We ran r2SCAN+rVV10 and r2SCAN on Ba₂GeS₅ (Cm, monoclinic) (remark: signs depend on the cell's orientation) and found that its d11 is 5.2 pC/N, its d12 is 1.9 pC/N, its d13 is -1.4 pC/N, its d15 is 4.7 pC/N, its d24 is 27.0 pC/N and its d26 is -33.9 pC/N.

When Hf₂N₂O (P1, triclinic) is calculated with r²SCAN (remark: signs depend on the cell's orientation), the d31 is -0.6 pC/N, the d32 is 0.1 pC/N, the d33 is 0.5 pC/N, the d34 is -1.8 pC/N, the d35 is -0.5 pC/N and the d36 is 0.0 pC/N.